Calculated properties

Crystal; Functional; Temperature derivative of the energy gap near 300 K at constant lattice parameters, from r2SCAN lattice dynamics [meV/K]
double perovskite BiO6Sr2Y; r²SCAN; -0.868